DFT results

Crystal; Space group; System; measured; Functional; Remark; Result
KPbGeO3F; P-6m2; -; -; TASK; -; theoretical minimum vertical band gap 4.612 eV
ordered K0.5Na0.5SrCl3; R3; +2.25% uniaxial deformation along [11-20]; -; DFT (PBEsol); -; theoretical minimum vertical band gap 5.225 eV
cesium ytterbium sulfide (CsYbS2); P63/mmc; -; -; DD-PBE0; 4f levels left out; theoretical minimum vertical band gap 4.190 eV
SnGeO3; R-3; -; -; PBEsol0; -; theoretical minimum vertical band gap 4.578 eV
Ga7AlSe5S3; P3m1; -; -; rev-vdW-DF2; -; theoretical minimum vertical band gap 1.030 eV
ordered ZnS0.125Se0.875; P3m1; -; -; DFT (PBEsol); -; theoretical minimum vertical band gap 1.302 eV
Pb4Zn2S3Te3; P3m1; at 3 GPa; -; hybrid DFT (HSE06); -; "theoretical minimum vertical band gap 1.255 eV; reciprocal of the direction-averaged inverse hole effective mass 0.872 m_e"
manganese telluride (MnTe); P63/mmc; +2% (0001) biaxial strain; unstrained MnTe (NiAs type, P63/mmc): smallest direct gap 1.3 eV (approximate); DFT (r2SCAN); -; theoretical minimum vertical band gap 0.902 eV
ordered PbS0.4Se0.4Te0.2; C2/m; -2.25% uniaxial deformation along [010]; -; evGW0@r²SCAN; -; theoretical minimum vertical band gap 0.670 eV
C8H26Al2N4; P-1; external pressure of 4.5 GPa; -; GW (G0W0@r²SCAN); -; theoretical minimum vertical band gap 6.290 eV
K2TeO4; I4/mmm; -; -; hybrid DFT (HSE06); -; "theoretical minimum vertical band gap 3.550 eV; reciprocal of the direction-averaged inverse hole effective mass 2.280 m_e"
Na2CO3; P63/mmc; (0001) in-plane biaxial strain of -1.5%, no out-of-plane cell relaxation; -; M06-SX; -; theoretical minimum vertical band gap 5.347 eV